Simulation summary

compound & symmetry & system & theory & result \\
\hline
SnTe$_{3}$ & P4/mmm, #123 & (110) face, 18.9 Å thin film & r2SCAN meta-GGA & density of states within about 0.2 eV of the Fermi energy 0.392 states/eV per atom \\
MnCo2Al3 & P4/mmm & - & HSE06 hybrid DFT & density of states within about 0.2 eV of the Fermi energy 0.311 states/eV per atom; spin polarisation of the electronic states near the Fermi level -0.56 %; maximum atom-resolved spin moment 3.321 Bohr magnetons \\
Ca$_{3}$Zn$_{2}$Ga & P4/mmm, #123 & - & DFT (PBEsol) & density of states within about 0.2 eV of the Fermi energy 0.524 states/eV per atom; G$_{Hill}$ 26.90 GPa; Young's modulus (Voigt–Reuss–Hill average) 65.65 GPa; elastic stiffness constant C$_{11}$ 58.20 GPa; elastic stiffness constant C$_{12}$ 31.69 GPa; elastic stiffness constant C$_{13}$ 26.83 GPa \\
RhInBi & F-43m & (110) surface, 20.5 Å film & r2SCAN meta-GGA & density of states within about 0.2 eV of the Fermi energy 0.458 states/eV per atom \\